Calculated properties

HfPdSi (Pnma), +3% biaxial strain in the (001) plane; r2SCAN; maximum first-shell Pd–neighbour separation r_max 3.148 Å; ε⊥ (normal to the (001) plane) -2.003 %
Pd5AuBi4 (Immm, No. 71), under 4 GPa; r2SCAN; maximum first-shell Pd–neighbour separation r_max 2.885 Å; relative change in volume ΔV/V0 -3.581 %
Ir3Fe3Pd (Cmcm, No. 63), under 6 GPa; r2SCAN; maximum first-shell Pd–neighbour separation r_max 2.724 Å; relative change in volume ΔV/V0 -2.749 %
Mg2Ag3PdAl4 (P1, No. 1), +2.4% [100] uniaxial strain; r2SCAN; maximum first-shell Pd–neighbour separation r_max 3.085 Å; average Poisson strain -0.800 %
BaAg2Pd (Cmcm, No. 63), (100) plane strained biaxially by +1.6%; r2SCAN; maximum first-shell Pd–neighbour separation r_max 3.336 Å; ε⊥ (normal to the (100) plane) -1.166 %
TiPd3 (Pmmn, No. 59), (001) plane strained biaxially by +3%; r2SCAN; maximum first-shell Pd–neighbour separation r_max 2.881 Å; ε⊥ (normal to the (001) plane) -2.826 %
MnPd5 (Amm2, No. 38), +0.75% [100] uniaxial strain; PBEsol; maximum first-shell Pd–neighbour separation r_max 2.752 Å; average Poisson strain -0.234 %